Calculated properties

Task: estimate the r2SCAN+rVV10 result for a Pca2_1 HfO2 (101) slab in vacuum (8 cation layers) (P ∥ c, 3 × (O → NH) per face, 36 Å² cell) (remark: not checked against measurements; it may have no barrier to the lower form; only metastable).
Answer: mean bond distance to the cations for 3-coordinate NH on the negatively polarised face 2.25 angstrom, average Bader charge qB of NH bridging 3 cations on the negatively polarised face -1.24 e, d_avg(NH2–cation) for 1-coordinate NH2 at the negative polar surface 2.05 angstrom, avg. Bader partial charge of NH2 (bound to 1 cation, negative polar surface) -0.61 e, ⟨dM–O⟩ for μ_3-O at the negative polar surface 2.09 angstrom and mean net atomic charge from Bader analysis for oxygen bonded to 3 cations on the face at the negative end of the polarisation -1.31 e

Q: What does r2SCAN+rVV10 give for a Pca2_1 ZrO2 (011) slab in vacuum (8 cation layers) (polar along c, each face with 1 NH in place of 1 O per 38 Å² surface cell, polarity labels refer to the as-cut slab) (remark: not checked against measurements; the film left that phase as it relaxed, and what it became depends on the search)?
A: The mean bond distance to the cations for 3-coordinate NH on the negatively polarised face is 2.27 angstrom, the average Bader charge qB of NH bridging 3 cations on the negatively polarised face is -1.20 e, the ⟨dM–O⟩ for μ_3-O at the negative polar surface is 2.15 angstrom and the mean net atomic charge from Bader analysis for oxygen bonded to 3 cations on the face at the negative end of the polarisation is -1.32 e.

Q: What does r2SCAN+rVV10 give for a free-standing Hf0.5Zr0.5O2 slab (parent phase: monoclinic P21/c, orientation: (110), cation layers: 8) (Hf and Zr on alternate atomic planes, top and bottom surfaces each with 1 O exchanged for 1 NH per 38 Å² cell) (remark: not checked against measurements; sensitive to the arrangement of H)?
A: The mean bond length of NH with 3 nearest-neighbour cations at the face of lower vacuum energy is 2.22 angstrom, the average Bader charge of NH bonded to 3 cations on the surface with the lower vacuum level is -1.20 e, the average bond length d_avg of O coordinated to 2 metal atoms at the surface with lower E_vac is 1.99 angstrom, the average Bader charge of O bonded to 2 cations at the surface with the lower vacuum level is -1.25 e, the average bond length d_avg of O coordinated to 3 metal atoms at the surface with lower E_vac is 2.10 angstrom and the average Bader charge of O bonded to 3 cations at the surface with the lower vacuum level is -1.32 e.

Q: What does r2SCAN+rVV10 give for an isolated AlN(10-10) slab of 6 cation planes built from the P6_3mc wurtzite phase (double-sided adsorption, 4 H2O per side per (2×1) cell of 31 Å²) (remark: not checked against measurements)?
A: The mean bond length of NH bound to 3 cations (inside the film) is 1.89 Å, the mean Bader charge of NH bound to 3 cations (inside the film) is -1.62 e, the mean bond length of O bound to 3 cations (inside the film) is 1.81 Å and the mean Bader charge of O bound to 3 cations (inside the film) is -1.69 e.